DFT results

When TiO2 (rutile, P42/mnm) is measured, the mean surface energy is 2.2 J/m² (anhydrous surface). PBE+U gives the (100) surface of TiO$_2$(B) (C2/m, No. 12) (17.5 Å thick) (remark: doubtful: it includes the strain energy of another functional's geometry) a surface energy σ of 1.3 J/m^2.
MACE-MPA-0 (machine-learned potential) predicts that CuTiSb(11-20) (P6$_3$/mmc, No. 194) (9.0 Å thick) has a surface energy σ of 0.7 J/m^2.
DFT (PBE) predicts that ordered Hg$_{0.5}$Zn$_{0.5}$S(11-20) (P3m1, No. 156) (5.9 Å thick) has a surface energy σ of 0.2 J/m^2.
DFT (PBEsol) gives monoclinic Ga$_2$O$_3$(100) (18.2 Å thick) (remark: doubtful: it includes the strain energy of another functional's geometry) a surface energy σ of 0.7 J/m^2.
As measured, NaBr (Fm-3m) has a surface energy of 0.178 J/m² ((001) face, extrapolated to 0 K, cleavage or contact angle). DFT-LDA predicts that rock-salt NaBr(110) (Fm-3m, No. 225) (12.6 Å thick) (remark: doubtful: it includes the strain energy of another functional's geometry) has a surface energy σ of 0.4 J/m^2.
PET-OMat-S (machine-learned potential) predicts that Si$_2$CGe(100) (Pmn2$_1$, No. 31) (5.2 Å thick) has a surface energy σ of 1.2 J/m^2.
DFT (PBE) predicts that MoGeSi(110) (I4mm, No. 107) (11.6 Å thick) has a surface energy σ of 1.9 J/m^2.
DFT-LDA gives hexagonal close-packed Y(0001) (8.4 Å thick) a surface energy σ of 1.2 J/m^2.
DFT (PBEsol) predicts that the (11-20) surface of Li2Mg4CoAu (R-3m) (4.5 Å film) has a surface energy σ of 0.9 J/m^2.
r2SCAN meta-GGA predicts that the (010) surface of RuNiGeSi (Pmn21) (11.0 Å film) has a surface energy σ of 2.4 J/m^2.
DFT (PBEsol) predicts that beta-Sn$_3$N$_4$(0001) (8.6 Å thick) has a surface energy σ of 1.7 J/m^2.
DFT (PBEsol) predicts that the (001) surface of TaAg (P4/nmm) (18.1 Å film) has a surface energy σ of 4.1 J/m^2.
MACE-MPA-0 (machine-learned potential) gives the (100) surface of rutile GeO2 (P42/mnm) (8.8 Å film) a surface energy σ of 0.9 J/m^2.
rSCAN predicts that SnCs$_2$Cl$_6$(111) (Fm-3m, No. 225) (17.3 Å thick) (remark: doubtful: it includes the strain energy of another functional's geometry) has a surface energy σ of 0.1 J/m^2.
When the (110) surface of GaAs (F-43m) is measured, the surface energy is 0.86 J/m² (zinc-blende, (110) face). r2SCAN meta-GGA gives cubic GaAs(110) (8.2 Å thick) (remark: doubtful: it includes the strain energy of another functional's geometry) a surface energy σ of 0.7 J/m^2.
DFT (PBE) gives CoTiSi(100) (Pnma, No. 62) (9.2 Å thick) a surface energy σ of 2.6 J/m^2.
DFT (PBE) predicts that the (100) surface of TiMo5 (P2/m) (11.0 Å film) has a surface energy σ of 3.2 J/m^2.
PW91 gives delta-TiN(110) (5.9 Å thick) (remark: doubtful: it includes the strain energy of another functional's geometry) a surface energy σ of 2.9 J/m^2.
PET-OMAD-S (machine-learned potential) predicts that chalcopyrite GaCuSe$_2$(110) (I-42d, No. 122) (5.9 Å thick) has a surface energy σ of 0.4 J/m^2.
PET-MAD-S 1.6 (machine-learned potential) predicts that GaTi$_2$(10-10) (P6$_3$/mmc, No. 194) (7.8 Å thick) has a surface energy σ of 2.3 J/m^2.
PET-MAD-S 1.6 (machine-learned potential) gives Bi$_2$Sb$_2$Se$_3$Te$_3$(010) (Cm, No. 8) (8.4 Å thick) a surface energy σ of 0.3 J/m^2.
Measurements on Al2O3 (R-3c) find a mean surface energy of 1 J/m² (from equilibrium with liquid nickel, sessile drop). SevenNet-l3i5 (machine-learned potential) gives α-Al$_2$O$_3$(0001) (R-3c, No. 167) (10.8 Å thick) a surface energy σ of 1.5 J/m^2.
DFT (PBEsol) gives SnCSi$_6$(11-20) (R3m, No. 160) (3.8 Å thick) (remark: doubtful: it includes the strain energy of another functional's geometry) a surface energy σ of 0.9 J/m^2.
RPBE gives PbSbO$_2$Br(100) (I4mm, No. 107) (7.9 Å thick) a surface energy σ of 0.2 J/m^2.